According to DFT-LDA, the (110) surface of Ti2NbZn3 (space group P4/mmm) (4.0 Å film) has a mean density of states in a window of roughly ±0.2 eV centred on EF of 1.754 states/eV per atom. According to DFT (PBEsol), the (110) surface of Ru4FeAl5 (space group P4/mmm) (6.3 Å film) has a mean density of states in a window of roughly ±0.2 eV centred on EF of 0.908 states/eV per atom, a DOS spin polarization near EF of -6.09 % and a maximum local spin moment of 2.233 μB. According to r2SCAN+SOC, tetragonal Mg2Y3Ag (space group No. 123) has a mean density of states in a window of roughly ±0.2 eV centred on EF of 0.891 states/eV per atom. According to HSE06 hybrid DFT, a (110) slab of ScZrPtPd (≈9-Å-thick layer) has a mean density of states in a window of roughly ±0.2 eV centred on EF of 0.648 states/eV per atom. At the r2SCAN+SOC level, the (0 0 1) facet of tetragonal YAu2 (space group No. 139) (4.5 Å thin film) shows a mean density of states in a window of roughly ±0.2 eV centred on EF of 0.688 states/eV per atom. At the DFT (PBEsol) level, a (010) film of InPd4Sb3 (about 11 Å thick (on the ordered crystal's own axes), with As for the outermost Sb) shows a mean density of states in a window of roughly ±0.2 eV centred on EF of 0.549 states/eV per atom. According to r2SCAN meta-GGA, the (11-20) surface of CoCuSnBi (space group P3m1) (4.1 Å film) (remark: doubtful) has a mean density of states in a window of roughly ±0.2 eV centred on EF of 0.544 states/eV per atom. According to r2SCAN meta-GGA, the (110) surface of TiTaNb2N4 (space group P4mm) (6.5 Å film) has a mean density of states in a window of roughly ±0.2 eV centred on EF of 0.345 states/eV per atom.